DFT results

crystal  system  theory  remark  298 K reaction enthalpy [kJ mol⁻¹]  Gibbs free energy of reaction at 100 °C and 1 bar [kJ mol⁻¹]  Gibbs free energy of reaction at 200 °C and 1 bar [kJ mol⁻¹]  Gibbs free energy of reaction at 300 °C and 1 bar [kJ mol⁻¹]  Gibbs free energy of reaction at 400 °C and 1 bar [kJ mol⁻¹]
the gas-phase reaction CH3C(O)OH + Si(NH2)(OSiH3)3 → NH3 + Si(OSiH3)3(OC(O)(CH3))  second reactant: a molecular model of an amino group on oxide; surface modeled: silicon oxynitride  ωB97M-V//ωB97X-D3(BJ)  not checked against measurements  -46.1  -28.8  -24.3  -19.8  -15.2